Calculated properties

Q: What does ωB97M-V//ωB97X-D3(BJ) give for the gas-phase dissociation ZrCl3(OiPr) → ZrCl2(OiPr) + Cl (remark: not checked against measurements)?
A: The bond dissociation energy at 0 K is 5.00 eV.

Q: What does r2SCAN-D4//ωB97X-D3(BJ) give for the gas-phase dissociation FeOBr2 → FeBr2 + O (remark: not checked against measurements)?
A: The bond dissociation energy at 0 K is 3.35 eV.

Q: What does ωB97M-V//ωB97X-D3(BJ) give for the gas-phase dissociation GeMe3(CH2tBu) → GeMe3 + CH2tBu (remark: not checked against measurements)?
A: The bond dissociation energy at 0 K is 3.32 eV.

Q: What does ωB97M-V//ωB97X-D3(BJ) give for the unimolecular decomposition of CH2FBr(g) to CH2F(g) and Br(g) (remark: not checked against measurements)?
A: The bond dissociation energy at 0 K is 2.88 eV.

Q: What does B2GP-PLYP-D3(BJ)//ωB97X-D3(BJ) give for the unimolecular decomposition of TiCl(NH2)(g) to Ti(NH2)(g) and Cl(g) (remark: not checked against measurements)?
A: The bond dissociation energy at 0 K is 5.10 eV.

Task: estimate the CCSD(T)//ωB97X-D3(BJ) result for the gas-phase dissociation C5Me5 → C9H12 (SMILES CC1=C(C)C(C)=C(C)[C]1) + CH3 (parent molecule: pentamethylcyclopentadienyl radical) (remark: not checked against measurements).
Answer: bond dissociation energy at 0 K 4.46 eV

Task: estimate the ωB97M-V//ωB97X-D3(BJ) result for the unimolecular decomposition of YFCl2(g) to YFCl(g) and Cl(g) (remark: not checked against measurements).
Answer: bond dissociation energy at 0 K 5.34 eV

Task: estimate the B2GP-PLYP-D3(BJ)//ωB97X-D3(BJ) result for the gas-phase dissociation GeMe2(NH2)2 → GeMe(NH2)2 + CH3 (remark: not checked against measurements).
Answer: bond dissociation energy at 0 K 3.29 eV

Task: estimate the r2SCAN-D4//ωB97X-D3(BJ) result for the gas-phase dissociation MnMe(CO) → MnMe + CO (remark: not checked against measurements; a structure keeps a stray imaginary mode; a ground state's spin is unsure).
Answer: bond dissociation energy at 0 K 1.17 eV

Q: What does r2SCAN-D4//ωB97X-D3(BJ) give for the gas-phase dissociation GeHMeCl → GeMeCl + H (remark: not checked against measurements)?
A: The bond dissociation energy at 0 K is 1.96 eV.

Task: estimate the ωB97M-V//ωB97X-D3(BJ) result for the unimolecular gas-phase decomposition of Ge(SH) to Ge + SH (remark: not checked against measurements; an atom's spin-orbit lowering may be too small).
Answer: bond dissociation energy at 0 K 3.31 eV

Task: estimate the B2GP-PLYP-D3(BJ)//ωB97X-D3(BJ) result for the unimolecular decomposition of POCl3(g) to PCl3(g) and O(g) (remark: not checked against measurements).
Answer: bond dissociation energy at 0 K 5.20 eV

Task: estimate the ωB97M-V//ωB97X-D3(BJ) result for the gas-phase dissociation RuCpCl(CO) → RuCpCl + CO (remark: not checked against measurements).
Answer: bond dissociation energy at 0 K 1.35 eV

Q: What does CCSD(T)//ωB97X-D3(BJ) give for the unimolecular decomposition of RuO2I(g) to RuOI(g) and O(g) (remark: not checked against measurements; some of this molecule's thresholds have a large triples correction; a ground state's spin is unsure)?
A: The bond dissociation energy at 0 K is 5.30 eV.

Q: What does CCSD(T)//ωB97X-D3(BJ) give for the gas-phase dissociation SnMeCl3 → SnMeCl2 + Cl (remark: not checked against measurements)?
A: The bond dissociation energy at 0 K is 3.81 eV.

Q: What does PBE0-D3(BJ)//ωB97X-D3(BJ) give for the gas-phase dissociation POBr → PBr + O (remark: not checked against measurements)?
A: The bond dissociation energy at 0 K is 6.20 eV.